Calculations on MgSiO₃ (C2/m) with LDA yield a lattice constant a of 12.32 Å, a cell length b of 2.883 Å, a lattice constant c of 5.569 Å, a density of 3.431 g/cm3, a mean nearest-neighbour distance of 1.694 Å and a conventional unit-cell parameter β of 100.7 deg. In the lab, MgSiO3 (enstatite, Pbca) shows a density of 3.18 g/cm³.
With r²SCAN, we obtain for FeMo (Pm-3m) a ΘD (elastic) of 393.8 K.
Calculations on SnW₃S₇Se (P3m1) with revTPSS (remark: doubtful: it includes the strain energy of another functional's geometry) yield a ΔEf of -0.5 eV per atom.
With PBEsol, we obtain for PtAu (R-3m) (-0.8% (0001) biaxial strain) an average volume per atom of 16 Å³/atom.
With r²SCAN, we obtain for InGa₂AlO₆ (Cm) a harmonic mean of the directional hole effective masses of 2.763 m₀.
With PBEsol, we obtain for Ta₂W₂Mo (Fmm2) (uniaxial [001] strain of -1.6%) a calculated bandgap of 0.0 eV.
With PBEsol, we obtain for TiWO₅ (I4mm) (remark: doubtful) a CBM effective mass of 0.36 m₀.
With PET-OMat-S (machine-learned potential), we obtain for CoCu3AgCd3 (P4mm) (remark: not the ground state; without LO-TO splitting) an ω_max(Γ) of 198 1/cm.
Calculations on ordered Ge₀.₈₇₅Si₀.₁₂₅ (P3m1) (-0.5% (0001) biaxial strain) with MACE-MPA-0 (machine-learned potential) yield an average volume per atom of 23 Å³/atom.
Calculations on MnWSn (P6₃/mmc) with SevenNet-0 (machine-learned potential) (remark: without LO-TO splitting) yield an ω_max(Γ) of 241 1/cm.
Calculations on GeBi₂P₂I₂ (R-3m) with r²SCAN+rVV10 yield an average volume per atom of 28 Å³/atom.
Calculations on Ta₃Al₅ (Pmmm) (+2% (001) biaxial strain) with PW91 yield a DOS within ~0.2 eV of EF of 0.558 states/eV per atom, a strain energy Es of 8.125 meV per atom and a direction-averaged in-plane stress σip (positive for tension) of 3.537 GPa.